Simulation summary

Crystal, Space group, System, Method, Remark, Theoretical Eg (direct) [eV]
cubic Sr2AlAsO6, "Fm-3m, no. 225", "+2% strain along the [111] axis, no transverse cell relaxation", r2SCAN meta-GGA, doubtful: two programs disagree under PBEsol, 1.966
tetragonal In2Al2P3As, "P-4m2, no. 115", -, HSE06 hybrid DFT, -, 1.894
half-Heusler lithium zinc phosphide, -, -, DFT-LDA, -, 1.442
orthorhombic KNa2CaH5, "Immm, no. 71", -, r2SCAN+D4, -, 3.631
rhombohedral Y2ScInN4, "R3m, no. 160", -, B1WC, -, 2.559
trigonal Sc2AlN3, "P-3m1, no. 164", biaxially strained by +1.6% in the (0001) plane, HSE06 hybrid DFT, -, 3.008
cubic VCoSi, "F-43m, no. 216", -, DD-RSH-CAM, -, 1.606
SnGeO4, Cmmm, +1.5% biaxial strain in the (001) plane, GW (G0W0 from HSE06), -, 3.469